Within r²SCAN+rVV10, tetragonal Pt₅Cr(101) surface (space group P4/mmm) (film 10.6 angstroms in thickness) is found to have an E_vac − EF of 5.15 eV. Scandium on the tungsten site in δ-tungsten carbide (substituted fraction x = 1/18) was studied in r²SCAN+rVV10 (remark: doubtful: it includes the strain energy of another functional's geometry), where its energy of substitution equals 1.78 eV. A (010) film of ScHfAu4 (about 9 Å thick ({100} on the underlying tetragonal axes)) was studied in WC, where its computed electronic band gap equals 0.00 eV. Tungsten on the niobium site (site 2 of 2) in monoclinic Nb₃Ti₅CN₇ (space group Cm) (substituted fraction x = 1/6) was studied in DFT (r2SCAN), where its a equals 6.063 angstrom, its b-axis lattice constant equals 8.632 angstrom, its unit cell dimension c equals 6.119 angstrom, its mean distance between the dopant and its 6 nearest neighbours equals 2.169 angstrom and its change in cell volume per atom equals -0.439 %. Within DFT (PBEsol), the (010) surface of Bi2SSe2 (space group Pnma) (8.1 Å film) is found to have an ionization potential of 5.56 eV. Platinum on the zinc site in stannite-type copper zinc germanium sulfide (substituted fraction x = 1/4) was studied in DFT (r2SCAN), where its energy of substitution equals 2.37 eV. Within hybrid DFT (HSE06), neutral interstitial cobalt in trigonal In₆Cu₃Co (space group P3m1) (cell size N_atoms = 30) is found to have an electronic density of states near the Fermi level (within about 0.4 eV) of 0.261 states/eV per atom, a spin polarization around the Fermi energy of -1.23 %, a net magnetic moment of the simulation cell (spin only) of 4.672 μB and a largest local magnetic moment (spin contribution) of 1.818 μB. Within hybrid DFT (HSE06), iron on the molybdenum site (next to 2 S and 4 Se) in a sheet of Mo₃NbS₄Se₄ (11.1% Fe doping) is found to have an electronic density of states near the Fermi level (within about 0.4 eV) of 0.128 states/eV per atom. Lithium on the mercury site (site 1 of 8) in rhombohedral ordered HgSe₀.₅Te₀.₅ (space group R3m) (4.17% Li doping) was studied in DFT (PBEsol), where its computed E_LUMO − E_HOMO equals 0.000 eV. The (001) surface of PbO2 (space group Pnma) (5.6 Å film) was studied in DFT (r2SCAN), where its CBM depth below vacuum equals 7.15 eV. tetragonal InNiY₂ (space group P4/mmm) was studied in hybrid DFT (HSE06) (remark: doubtful: it includes the strain energy of another functional's geometry), where its heat of formation equals -0.50 eV/atom. Within DFT (r2SCAN), the (001) surface of Rb4KI5 (space group I4/mmm) (18.1 Å film) is found to have a CBM depth below vacuum of 1.32 eV. Within r²SCAN+rVV10, MoN (space group Pm-3m) is found to have an electronic density of states near the Fermi level (within about 0.4 eV) of 0.334 states/eV per atom. Within DFT (PBEsol), tetragonal RhMo(110) surface (space group P4/mmm) (film 5.8 angstroms in thickness) is found to have an E_vac − EF of 4.63 eV. Within DFT (r2SCAN), the (101) surface of Rh3BSn (space group P4/mbm) (10.2 Å film) is found to have a computed electronic band gap of 0.00 eV. trigonal Sn₂CuPd(112̄0) surface (space group P3̄m1) (film 8.2 angstroms in thickness) was studied in N12, where its computed electronic band gap equals 0.00 eV. monoclinic Sn₃GeSSe₇ (space group Cm) was studied in DFT (r2SCAN) (remark: doubtful: it includes the strain energy of another functional's geometry), where its heat of formation equals -0.35 eV/atom. monoclinic ZnHgMg₂Se₂S₂ (space group C2) was studied in WC, where its bulk modulus equals 57 GPa. Within r²SCAN+D3(BJ), rhombohedral ZnYPS (space group R3̄m) is found to have a heat of formation of -1.41 eV/atom. cubic SnAlV₆ (space group Pm3̄) was studied in hybrid DFT (HSE06), where its electronic density of states near the Fermi level (within about 0.4 eV) equals 1.071 states/eV per atom. Within PET-OMAD-S (machine-learned potential), orthorhombic Si₄CSn₃ (space group Pmm2) is found to have an atomic volume of 21.5 Å³/atom. Carbon on the oxygen site (next to 1 Sn) in Ruddlesden-Popper barium orthostannate (space group I4/mmm) (12.5% C doping) was studied in DFT (r2SCAN), where its net magnetic moment of the simulation cell (spin only) equals 2 μB and its largest local magnetic moment (spin contribution) equals 1.233 μB. Indium on the gold site in tetragonal SnAuCu (space group I4/mmm) (substituted fraction x = 1/10) was studied in TM, where its electronic density of states near the Fermi level (within about 0.4 eV) equals 0.318 states/eV per atom. Within v2-sregTM, monoclinic Al₅Cu₃Ir₂ (space group C2/m) is found to have an electronic density of states near the Fermi level (within about 0.4 eV) of 0.308 states/eV per atom.